* α-cristobalite SiO2(101) surface with 4.9 single silanol groups per nm², N atom (in C6H16MoN3; bonded to 2 C and Mo) of the adsorbed product of the step O-Mo(NtBu)2(NMe2)* → O-Mo(NtBu)(NMe2)(NH)* + Me2C=CH2 (earlier: Mo(NtBu)2(NMe2)2 binds at O-H and loses NMe2 as HNMe2), 0.61 nm⁻² coverage: r²SCAN ΔSCF on r²SCAN+rVV10 geometries (remark: its lab check passed, but had no case like this; the product may have lower forms) N 1s XPS binding energy referred to the vacuum level of the surface before adsorption and calibrated to a single measured peak 404.14 eV
* a-Si3N4 with 4.3 NH2 sites and 4.3 NH sites per nm² of surface, surface N atom (bonded to 2 H and Si, and to Si of the adsorbate; 0.8 Å below the adsorbate-free surface's top heavy atom) beside intact adsorbed SiHCl3, 0.86 nm⁻² coverage: PBEsol ΔSCF on r²SCAN+rVV10 geometries (remark: its lab check passed, but had no case like this; one small patch, and a learned potential made the glass; the surface is metastable, as it has a lower form) N 1s XPS binding energy referred to the vacuum level of the surface before adsorption and calibrated to a single measured peak 403.45 eV, N 1s core-level shift with respect to the substrate line 2.28 eV
* bare TiN (100) substrate, surface N atom (bonded to 5 Ti, and to Si of the adsorbate; level with the adsorbate-free surface's top heavy atom) beside intact adsorbed trisilylamine, 0.86 nm⁻² coverage: RPBE ΔSCF on r²SCAN+rVV10 geometries (remark: its lab check passed, but had no case like this; at best metastable, as a reacted form is lower) Fermi-referenced N 1s XPS binding energy calibrated to a single measured peak 397.45 eV, N 1s core-level shift with respect to the substrate line 0.24 eV
* pristine ruthenium (0001) substrate, N atom (in C2H6N; bonded to 2 C, and to 2 Ru of the surface) of the adsorbed product of the step SiMe3* → SiMe2* + Me* (earlier: SiMe3(NMe2) dissociates at its bond to NMe2), 0.99 nm⁻² coverage: RPBE ΔSCF on r²SCAN+rVV10 geometries (remark: its lab check passed, but had no case like this; the product may have lower forms) Fermi-referenced N 1s XPS binding energy calibrated to a single measured peak 398.51 eV
* bare RuAl (110) substrate, N atom (bonded to 2 Ru and Al of the surface) of adsorbed atomic N, 1.00 nm⁻² coverage: RPBE ΔSCF on r²SCAN+rVV10 geometries (remark: its lab check passed, but had no case like this) Fermi-referenced N 1s XPS binding energy calibrated to a single measured peak 396.98 eV
* (2×1)-reconstructed Si(100) surface with each dimer atom capped by one F, N atom (in C5H5N; bonded to 2 C, and to Si of the surface) of reacted pyridine (inserted into a surface Si-Si bond), 0.85 nm⁻² coverage: PBEsol ΔSCF on r²SCAN+rVV10 geometries (remark: other products may be lower) N 1s XPS binding energy referred to the vacuum level of the surface before adsorption and calibrated to a single measured peak 404.82 eV
* AlN(10-10), with one NH2 on each top Al and one H on each top N, surface N atom (bonded to 2 H and Al, and to Al of the adsorbate; donating 2 H bonds to N; level with the adsorbate-free surface's top heavy atom) beside the adsorbed product of the step N-AlEt2* + NH3 → N-AlEt(NH2)* + C2H6 (earlier: AlEt3 monomer binds at N-H and loses Et as C2H6), coverage 1.08 per nm²: HSE06 ΔSCF on r²SCAN+rVV10 geometries (remark: its lab check passed, but had no case like this; the product may have lower forms) N 1s XPS binding energy referred to the vacuum level of the surface before adsorption and calibrated to a single measured peak 402.68 eV, N 1s core-level shift with respect to the substrate line 1.74 eV
* bare GaN (10-10) substrate, surface N atom (bonded to 3 Ga, and to Mo of the adsorbate; 0.1 Å above the adsorbate-free surface's top heavy atom) beside reacted MoO2Cl2 (split into ClMoO2 (on Ga and N) and Cl (on Ga)), 1.01 nm⁻² coverage: r²SCAN ΔSCF on r²SCAN+rVV10 geometries (remark: its lab check passed, but had no case like this; other products may be lower) N 1s XPS binding energy referred to the vacuum level of the surface before adsorption and calibrated to a single measured peak 402.46 eV, N 1s core-level shift with respect to the substrate line 0.67 eV, initial-state component of the N 1s binding energy shift with respect to the substrate line 0.69 eV, final-state component of the N 1s CLS (referenced to the substrate line) -0.02 eV